Computed values

| Compound | System | Functional | Remark | Result |
|---|---|---|---|---|
| Ge(111) with one Cl on each top Ge atom | etch step (*Ge)2GeCl2 + HCl(g) → (*Ge)GeCl3 + *GeH (HCl breaking the Ge-Ge back bond; once the site has reacted with 1 HCl), lateral cell area of 1.25 nm² | r2SCAN+rVV10 | includes the strain of a crowded layer; other bonds change too; the saddle covers only a later part of the step | r(Ge-Cl) at the TS, bond formed 2.46 Å; r(Ge-H) at the TS, bond formed 1.89 Å; r(Cl-H) at the TS, bond broken 1.53 Å; Ge-Ge distance at the transition state, a bond that the reaction breaks 4.94 Å; lower bound on the magnitude of the transition-state imaginary frequency 409 cm^-1 |
| dimerized Si<sub>0.5</sub>Ge<sub>0.5</sub>(100)-(2×1) with all dimer atoms singly capped by chlorine | etch step (*Ge)(*Si)(*SiCl)GeCl + Cl2(g) → (*Si)(*SiCl)GeCl2 + *GeCl (Cl2 breaking the Ge-Ge back bond), at the Ge that starts bonded to Cl at 2.16, Si at 2.40, Si at 2.47 and Ge at 2.44 Å, whose 2.44 Å bond breaks, 1.22 nm² cell | r2SCAN+rVV10 | one random arrangement of the alloy | Ge-Cl distance at the transition state (a bond that the reaction forms, shorter of two) 2.76 Å; Ge-Cl distance at the transition state (a bond that the reaction forms, longer of two) 2.91 Å; TS bond distance of the Cl–Cl bond cleaved in the reaction 2.38 Å; TS bond distance of the Ge–Ge bond cleaved in the reaction 2.54 Å |